DFT results

formula & space group & case & method & remark & result \\
\hline
Cu & Fm3̄m & interstitial S (Sᵢ) diffusion, S₂ atmosphere at 1 bar, treated as a dilute solid solution with no compound precipitation & RPBE + harmonic transition-state theory on rescaled r2SCAN geometries and vibrations & not checked against measurements; the small cell strains the saddle, raising its energy & base-10 logarithm of the permeability in atoms per meter per second at 100 °C -17.0; base-10 logarithm of the permeability in atoms per meter per second at 400 °C -1.4; base-10 logarithm of the permeability in atoms per meter per second at 800 °C 5.9 \\
amorphous Al₂O₃ surface bearing 7.2 OH groups per nm² & - & reaction Mo(CO)6 → Mo(CO)5* + CO at a full inhibitor layer of iodoethane (bound by EtI + H* → C2H5* + HI; 4.5 per nm²), less one molecule per cell,, 1.11 nm² surface unit cell & HSE06-D3(BJ)//r2SCAN+rVV10 & not checked against measurements; one patch of a glass that a learned potential made; the separated products may be too high; the slab has a lower form & overall energy change of reaction from isolated reactants to isolated products 0.46 eV \\
amorphous InGaZnO_x (In/Ga/Zn molar ratio 5/1/6) & - & O atom (bonded to 2 In and 2 Zn; 3.48 Å from the defect) at an O vacancy holding two H (charge 0; as two H on metals; the missing O was bonded to 1 In, 1 Ga and 1 Zn; nearest metals Zn at 1.9 Å, Ga at 1.9 Å, In at 2.3 Å, Zn at 3.4 Å and Zn at 3.5 Å) & DFT (r2SCAN) & such values missed their lab check; a learned potential made the glass & nuclear quadrupole coupling constant C_Q of ¹⁷O 2.37 MHz; quadrupolar asymmetry 0.80 \\
gaseous Ir(C5Me5)(C2H4) & - & name: (ethylene)(pentamethylcyclopentadienyl)iridium & ωB97X-D3(BJ) & - & zero-point energy 7.548 eV \\
the gas-phase dissociation ClO3F⁻ → ClO2F⁻ (much stretched) + O & - & - & ωB97M-V//ωB97X-D3(BJ) & not checked against measurements & energy of dissociation at 0 K 2.49 eV \\
Si3≡C• dangling bond near the SiO₂/4H-SiC polar-face interfaces, model 3 & - & 0.8 Å into the 4H-SiC from interface 2, the C face, (000-1), of 4H-SiC against SiO2, total charge 0, reaction: C• + H2 → C-H + H & r2SCAN + harmonic transition-state theory & one path at one site in one model; only H's modes are counted; no tunnelling; the same calculation in HSE06 missed its lab check & ratio of reverse rate constants for H and D, kr(H)/kr(D), at 125 °C 2.4; ratio of reverse rate constants for H and D, kr(H)/kr(D), at 400 °C 1.9 \\
the gas-phase reaction Ti(CH2tBu)(NMe2)3 → Ti(NMe2)3 + CH2tBu & - & - & ωB97M-V//PBE0-D3(BJ) & - & bond dissociation enthalpy, ΔH_298 250.0 kJ/mol; G(products) − G(reactants) at 298 K and 1 bar 188 kJ/mol; G(products) − G(reactants) at 500 K and 1 bar 145 kJ/mol; G(products) − G(reactants) at 700 K and 1 bar 103 kJ/mol \\
quartz (SiO₂) & P3₂21 & substitutional B impurity at the Si site paired with a substitutional Mg impurity at the Si site, charge -2, spin 1/2, about C1 symmetry, nucleus: O with 1 B at 1.47 Å and 1 Mg at 2.00 Å, with the most spin & r2SCAN on HSE06 geometries & in a test radical the isotropic part was over 25% off the all-electron value & isotropic part of the ¹⁷O hyperfine tensor -99.2 MHz; anisotropic ¹⁷O hyperfine coupling constant b (A∥ = a + 2b) -129 MHz \\
gas-phase reaction Ir(MeCp)(C2H4)2 → Ir(C2H4)2 + MeCp & - & - & ωB97M-V//PBE0-D3(BJ) & not checked against measurements & bond dissociation enthalpy, ΔH_298 347.5 kJ/mol; G(products) − G(reactants) at 298 K and 1 bar 286 kJ/mol; G(products) − G(reactants) at 500 K and 1 bar 243 kJ/mol; G(products) − G(reactants) at 700 K and 1 bar 200 kJ/mol \\
gas-phase dissociative ionization e⁻ + SnCl(NMe2) → Sn(NMe2)⁺ + Cl + 2 e⁻ & - & - & B2GP-PLYP-D3(BJ)//ωB97X-D3(BJ) & not checked against measurements & thermochemical threshold at 0 K 10.36 eV \\
the aqueous equilibrium [Zn(H2O)6]²⁺ + C6H5O7³⁻ ⇌ [Zn(C6H5O7)(H2O)3]⁻ + 3 H2O & - & ligand, in any protonation state: citrate & ωB97M-V/SMD//B3LYP-D4 with no outer waters & this method missed its lab check; the method's mean absolute error on like measurements is 8.1 log units & log₁₀ K_bind (25 °C) 19.4; standard Gibbs free energy change for the reaction at 25 °C -111.0 kJ/mol \\
amorphous InGaZnO_x (In/Ga/Zn molar ratio 4/1/1) & - & O atom (bonded to 2 In, 1 Ga and 1 Zn at 1.98 to 2.15 Å), sample 4, generated by quenching, no defect introduced & HSE06 on r2SCAN geometries & such values missed their lab check; a learned potential made the glass & nuclear quadrupole coupling constant C_Q of ¹⁷O -2.97 MHz \\
elementary step RuHOF₃* + * → RuOF₃* + H* on Ru(0001) & - & - & RPBE//rev-vdW-DF2 & this method puts whole depositions too far uphill & energy of reaction with all species adsorbed separately -0.53 eV \\
gas-phase dissociation TaCl4(StBu)⁻ → TaCl4⁻ + StBu & - & - & ωB97M-V//ωB97X-D3(BJ) & not checked against measurements; a ground state's spin is unsure & energy of dissociation at 0 K 3.35 eV \\
gas-phase reaction GeF4 + H2S → GeF3(SH) + HF & - & - & ωB97M-V//PBE0-D3(BJ) & not checked against measurements & ΔrH(298 K) 0.9 kJ/mol; G(products) − G(reactants) at 298 K and 1 bar -4 kJ/mol; G(products) − G(reactants) at 500 K and 1 bar -7 kJ/mol; G(products) − G(reactants) at 700 K and 1 bar -10 kJ/mol \\
glassy Si₂N₂O & - & reaction Si-N + H2O → Si-OH + H-N of one molecule with one Si-N bond, at one 1.88 Å bond picked for a low transition state, with the attacked Si bonded to 4 N, and the leaving N to 3 Si at angles of 89° and 156° to the bond, before the molecule comes & r2SCAN+rVV10 & a learned potential made the glass & q_Bader(attacked Si) 3.02 e; partial charge (Bader) on the leaving N -2.24 e \\